Calculated properties

rhombohedral Hf$_{5}$C$_{4}$O [#166] / GGA-PBEsol (remark: doubtful: two programs disagree under PBEsol) / enthalpy of formation -1.3 eV atom⁻¹
tetragonal Al$_{4}$IrCeSi$_{2}$ [#123] / PET-OMat-S (machine-learned potential) / enthalpy of formation -0.6 eV atom⁻¹
tetragonal Ga$_{2}$NiCoZr$_{8}$ [#89] / HSE / enthalpy of formation -0.3 eV atom⁻¹
orthorhombic ZrHf$_{3}$N$_{4}$O$_{2}$ [#38] / GGA-PBEsol / enthalpy of formation -2.3 eV atom⁻¹
tetragonal SnLa$_{2}$O$_{2}$ [#139] / MACE-MPA-0 (machine-learned potential) / enthalpy of formation -2.7 eV atom⁻¹
orthorhombic Al$_{2}$Ag$_{2}$NiRhTi$_{2}$ [#22] / HSE (remark: doubtful: it includes the strain energy of another functional's geometry) / enthalpy of formation -0.3 eV atom⁻¹
HgZnSSe [P3m1] / r²SCAN / enthalpy of formation -0.5 eV atom⁻¹
LuTiTaO6 [P-31c] / r²SCAN / enthalpy of formation -3.5 eV atom⁻¹
tetragonal Ga$_{4}$Au$_{3}$NiCa$_{2}$ [#115] / MACE-MPA-0 (machine-learned potential) / enthalpy of formation -0.5 eV atom⁻¹
triclinic Pt$_{2}$Ta$_{3}$ZrGe$_{4}$ [#1], P1 order with 44% unlike pairs / r²SCAN / enthalpy of formation -0.4 eV atom⁻¹
rhombohedral In$_{2}$AgNi$_{2}$Pd$_{3}$ [#160] / BEEF-vdW / enthalpy of formation -0.2 eV atom⁻¹
ZrSi6C3Ge4 [Imm2] / r²SCAN / enthalpy of formation 0.2 eV atom⁻¹
orthorhombic Sc$_{8}$AsP$_{5}$S$_{2}$ [#71] / HSE / enthalpy of formation -1.8 eV atom⁻¹
monoclinic RuTeSe [#10] / HSE (remark: doubtful: it includes the strain energy of another functional's geometry) / enthalpy of formation -0.5 eV atom⁻¹
monoclinic MoW$_{3}$Se$_{4}$Te$_{4}$ [#8] / r2SCAN+D3(BJ) / enthalpy of formation -0.4 eV atom⁻¹
BaMoSe3 [Pm-3m] / r2SCAN-L / enthalpy of formation -1.0 eV atom⁻¹
tetragonal Pt$_{9}$Fe$_{2}$Mn [#123] / GGA-PBEsol (remark: not the ground state) / enthalpy of formation -0.2 eV atom⁻¹
monoclinic Zn$_{2}$LuYP$_{2}$O$_{2}$ [#10] / r²SCAN / enthalpy of formation -2.1 eV atom⁻¹
monoclinic Pt$_{3}$ZrGe$_{2}$Si$_{2}$ [#6] / MACE-MPA-0 (machine-learned potential) / enthalpy of formation -0.6 eV atom⁻¹
hexagonal PbZnCe [#194] / SevenNet-l3i5 (machine-learned potential) / enthalpy of formation -0.3 eV atom⁻¹
hexagonal Pd$_{3}$PtGe$_{2}$ [#187] / PET-OMat-S (machine-learned potential) / enthalpy of formation -0.4 eV atom⁻¹
monoclinic FeCaSrN$_{2}$ [#12] / PET-OMat-S (machine-learned potential) (remark: not the ground state) / enthalpy of formation -0.7 eV atom⁻¹
BaMn2PAs [I4mm] / DFT-LDA (remark: doubtful: it includes the strain energy of another functional's geometry) / enthalpy of formation -0.7 eV atom⁻¹
Ag2MgSiS2Se2 [C2] / r²SCAN / enthalpy of formation -0.7 eV atom⁻¹